DFT results

transition-state theory on optB88-vdW//r²SCAN+rVV10 gives the reaction [C2H3O2]* + Ru(cymene)(chd) → [C2H3O2]Ru(cymene)* + chd (Ru(cymene)(chd) = (1,3-cyclohexadiene)(p-cymene)ruthenium) at a full inhibitor layer of acetic acid (bound by AcOH + OH* → C2H3O2* + H2O; 3.4 per nm²) on amorphous SiO$_2$ with 4.1×10¹⁴ OH/cm² (lateral cell area 1.45 nm², under 10 Pa of gas) (remark: not checked against measurements; from a constrained structure, not a true saddle; one patch of a glass that a learned potential made; the products lie above the transition state; the slab has a lower form; with estimated vibrations) a Arrhenius activation energy of the reaction from the adsorbed state (250 °C) of 2.76 eV, a log10 of the rate constant of the reaction from the adsorbed state in s⁻¹ (250 °C) of -14.4 and a log10 of the reaction probability per collision (250 °C) of -26.1.

transition-state theory on r²SCAN+rVV10 gives the reaction [C5H9O2]* + MoO2Cl2 → Cl* + [C5H9O2]MoO2Cl* at a full inhibitor layer of pivalic acid (bound by tBuCOOH + OH* → C5H9O2* + H2O; 3.6 per nm²) on amorphous Al$_2$O$_3$ with 7.2×10¹⁴ OH/cm² (lateral cell area 1.11 nm², under 10 Pa of gas) (remark: not checked against measurements; a higher saddle may lie on the way; an unconfirmed saddle; one patch of a glass that a learned potential made; the slab has a lower form; with estimated vibrations) a Arrhenius activation energy of the reaction from the adsorbed state (400 °C) of 2.14 eV, a log10 of the prefactor of the reaction from the adsorbed state in s⁻¹ (400 °C) of 12.4, a log10 of the rate constant of the reaction from the adsorbed state in s⁻¹ (400 °C) of -3.7, a log10 of the reverse rate constant in s⁻¹ (400 °C) of 5.1 and a log10 of the forward rate per site in s⁻¹, ignoring the reverse reaction (400 °C) of -14.6.